DFT results

amorphous Si₃N₄ with surface densities of 4.3 NH₂ and 4.3 NH per nm², reaction NH2* + iPrOH → OiPr* + NH3 (iPrOH = isopropanol), 1.16 nm² supercell
functional: HSE06-D3(BJ)//r2SCAN+rVV10
remark: r2SCAN+rVV10 missed its lab check on barriers; its edge-sharing tetrahedra may be unusually reactive; one patch of a glass that a learned potential made; the slab has a lower form
activation barrier from the adsorbed state: 1.64 eV
ΔE‡ relative to the separated reactants: 0.72 eV

methylated amorphous SiO2 (a model of SiOCH), with 2.8 Si-CH3 and 1.4 OH per nm², carrying the product of O-H* + Ru(dmbd)(CO)3 → O-Ru(CO)3(dmbd·H)*, reaction Ru(CO)3(dmbd·H)* + H2 → Ru(CO)2(dmbd·H)(H2)* + CO, 1.45 nm² supercell
functional: optB88-vdW//r2SCAN+rVV10
remark: not checked against measurements; one patch of a glass that a learned potential made; the ligand could probably leave far faster unaided; the saddle may be that of another motion; the slab may have a lower form
activation barrier from the adsorbed state: 1.30 eV
ΔE‡ relative to the separated reactants: 1.20 eV

stepped Si(001)-(2×1) with rebonded SB steps, H-terminated except at the reaction site, reaction H2O(g) → OH* + H* (dissociative adsorption) at the two atoms of the upper terrace's last dimer (bare Si and bare Si), 4.73 nm² surface cell
functional: HSE06-D3(BJ)//r2SCAN+rVV10 with a CCSD(T) cluster correction
remark: r2SCAN+rVV10 missed its lab check on barriers
activation energy from the adsorbed state: 0.29 eV
ΔE_TS with reactants at infinite separation as reference: -0.19 eV
energy barrier of the reverse step: 2.37 eV

a-Al₂O₃ slab with 7.2 surface OH per nm², reaction WCl5 → WCl4* + Cl*, 1.11 nm² supercell
functional: optB88-vdW//r2SCAN+rVV10
remark: r2SCAN+rVV10 missed its lab check on barriers; a higher saddle may lie on the way; an unconfirmed saddle; includes a surface proton's move; one patch of a glass that a learned potential made; other bonds change too; the adsorbed molecule has a nearly broken bond; the slab has a lower form
activation barrier from the adsorbed state: 0.49 eV